Calculated properties

[HSE06] Ba5As2O2 (Ima2): calculated Eg^dir = 1.83 eV, calculated fundamental gap including spin–orbit effects = 1.72 eV
[r2SCAN] CsPO₂F₂ (Pnma): calculated Eg^dir = 6.19 eV
[GW (G0W0@r2SCAN)] TiS₃ (P2₁/m): calculated Eg^dir = 1.14 eV, quasiparticle renormalization factor Z at the VBM = 0.73, Z_CBM = 0.71; vs measured: band gap = 1.3 eV
[HSE06] Nb3SeI3Br4 (P3m1): calculated Eg^dir = 1.48 eV, calculated fundamental gap including spin–orbit effects = 1.37 eV, calculated lowest direct bandgap including spin-orbit interaction = 1.37 eV